- tetragonal ordered Mg₀.₅Zn₀.₅O (space group P4̄m2, no. 115), ε_biax = +2% in the (100) plane, all other strains zero: GGA-PBEsol electron effective mass m* 0.25 m₀
- tetragonal GaAl₂P₃ (space group I4̄m2, no. 119), +0.8% axial strain in the [001] direction: DFT-LDA electron effective mass m* 0.33 m₀
- tetragonal GaAl₂BN₄ (space group I4̄2m, no. 121), ε_biax = +1.6% in the (100) plane, all other strains zero: rVV10 electron effective mass m* 0.45 m₀
- stishovite (silica) (space group P4₂/mnm, no. 136), -3.6% axial strain in the [110] direction: GLLB-SC electron effective mass m* 0.46 m₀; vs experiment: SiO2 (amorphous): electron mass 0.5 m_e (film, tunnelling effective mass, thermally grown thin oxide, Fowler-Nordheim tunnelling)